Computed values

Mg3 Se2 Sn1 Te2 (space group Pmmm) by MS2 -> density of states within about 0.2 eV of the Fermi energy 0.065 states/eV per atom
Al1 C2 Ge1 Ti4 (space group P-6m2), (0001) plane strained biaxially by +2.4% by DFT-PBE -> strain along the (0001) plane normal -1.171 %
TaGeSi (space group I4mm), -1% uniaxial strain along [110] by DFT-r2SCAN -> DOS at EF 0.257 states/eV per atom, Fermi velocity averaged over the Fermi surface 8.478 10⁵ m/s, ΔE vs. the undeformed cell 1.846 meV atom⁻¹, σ_uniaxial (tensile > 0) -3.933 GPa
Cd2 Hg3 S3 Te3 Zn1 (space group Cm), (001) plane strained biaxially by +1% by DFT-r2SCAN -> unit-cell edge length a 7.645 angstrom, unit cell dimension b 13.26 angstrom, c lattice constant 7.467 angstrom, ρ_calc 6.396 g/cm³, mean nearest-neighbor separation 2.548 angstrom, shortest bond length from Te to its first coordination sphere 2.626 angstrom
Ta2VN3 (space group P-62m) by MACE-MPA-0 (machine-learned potential) -> formation energy per atom -0.97 eV per atom
lead dibromide (PbBr2), two-dimensional crystal by DFT-PBEsol -> EA 4.25 eV
MgHg2ZnSe4 (space group P-4m2) by DFT-PBE (remark: doubtful: it includes the strain energy of another functional's geometry) -> configurational energy (Pmm2 ordering taken as zero) -0.080 meV atom⁻¹
Ga1 O3 Sc1 (space group C2/m), uniaxial strain ε = -3% along [100] by DFT-PBEsol (remark: doubtful) -> directional harmonic mean hole mass ⟨1/mh*⟩⁻¹ 1.253 m_0
Co6 Ta1 W1 (space group P-6m2), +1.5% biaxial strain in (11-20), no Poisson relaxation by AM05 -> density of states within about 0.2 eV of the Fermi energy 1.024 states/eV per atom
SnGeSi2O8 (space group C2), +2% biaxial strain in the (010) plane by PBE0@PBE -> theoretical minimum vertical band gap 6.122 eV
H6 Li2 O10 S1 Se1 (space group P1), (010) plane strained biaxially by +0.8% by MACE-MPA-0 (machine-learned potential) -> cell volume per atom 10.9 Å3/atom
Ba1 La1 O6 P1 Pb1 (space group F-43m), (001) plane strained biaxially by +1% by DFT-PBEsol -> ρ_calc 7.431 g/cm³, mean nearest-neighbor separation 2.027 angstrom, shortest bond length from P to its first coordination sphere 1.722 angstrom, longest P–X distance (X = first-shell neighbor) 1.749 angstrom, strain along the (001) plane normal -0.678 %
N4 Nb2 Ta1 Ti1 (space group P3m1), (0001) plane strained biaxially by -3% by r²SCAN+D3(BJ) -> cell volume per atom 9.8 Å3/atom
Ag2 Ni1 O4 Si1 (space group Pc) by PBE+U -> formation energy per atom -1.58 eV per atom
K1 La1 O6 Zr2 (space group I-42m), (001) plane strained biaxially by -2.4% by HSE06@PBE (remark: doubtful: the pseudopotential, basis or grid may have caused an error) -> theoretical VBM–CBM gap 5.90 eV
BaBeS4 (space group P21/c) by DFT-PBE -> theoretical VBM–CBM gap 0.81 eV
ordered Ga4Sn0.5Ge0.5O8 (space group P-1), (010) plane strained biaxially by -3% by MACE-MPA-0+D3(BJ) (machine-learned potential) -> ΔE vs. the undeformed cell 17.38 meV atom⁻¹, mean biaxial stress (tension positive) -8.143 GPa
Ti2SeS (space group Pmm2), +1.2% biaxial strain in the (010) plane by SevenNet-l3i5 (machine-learned potential) -> cell volume per atom 16.6 Å3/atom
Mo1 Ru1 (space group P4/mmm) by PW91 -> theoretical VBM–CBM gap 0.00 eV; vs experiment: Mo0.5Ru0.5 (alloy): band gap 0 eV (a metal, no gap)
AuAlAsI (space group R3m), +1.6% biaxial strain in the (0001) plane, other dimensions held by RPBE -> theoretical VBM–CBM gap 0.99 eV
Co5 Fe7 Ni2 (space group P2/m), uniaxial strain ε = -1% along [001] by MACE-MPA-0 (machine-learned potential) -> cell volume per atom 11.7 Å3/atom
K6 S4 Zn1 (space group P63mc), uniaxial strain ε = -1.5% along [11-20] by DFT-PBE -> ΔE vs. the undeformed cell 0.688 meV atom⁻¹, σ_uniaxial (tensile > 0) -0.498 GPa
Be1 P2 S1 Sc2 (space group P-6m2) by DFT-r2SCAN -> unit-cell edge length a 3.862 angstrom, c lattice constant 9.912 angstrom, ρ_calc 2.503 g/cm³, mean nearest-neighbor separation 2.310 angstrom, shortest bond length from Sc to its first coordination sphere 2.560 angstrom, longest Sc–X distance (X = first-shell neighbor) 2.818 angstrom
Nb2 O6 Sr1 Ta1 (space group Amm2), uniaxial strain ε = +0.8% along [001] by DFT (LDA) -> cell volume per atom 12.3 Å3/atom
NaZnCO3F (space group P-6m2) by vdW-DF-cx -> average electron effective mass 0.42 m_0
Mo1 Na2 O6 Re1 (space group R-3) by MACE-MPA-0 (machine-learned potential) -> K0 117 GPa
CaZrO3 (space group P4mm) by DFT-r2SCAN (remark: doubtful) -> directional harmonic mean hole mass ⟨1/mh*⟩⁻¹ 1.618 m_0
alpha-cristobalite GeO2 (space group P41212), +2.4% biaxial strain in the (001) plane by DFT (LDA) -> ΔE vs. the undeformed cell 2.317 meV atom⁻¹, mean biaxial stress (tension positive) 1.129 GPa
cubic cuprous nitride by DFT-HSE06 -> theoretical VBM–CBM gap 0.89 eV; vs experiment: optical gap 1.92 eV (anti-ReO3, UV-vis absorption)
CrFeZnAl (space group P4mm) by DFT-PBE -> theoretical VBM–CBM gap 0.00 eV
Nb1 O5 V1 (space group Cm), (010) plane strained biaxially by -1.2% by DFT-PBEsol -> ΔE vs. the undeformed cell 2.780 meV atom⁻¹, mean biaxial stress (tension positive) -2.702 GPa
As2 Fe1 Mo1 (space group Pmn21) by DFT-PBEsol -> magnetic moment per atom 0.50 μB per atom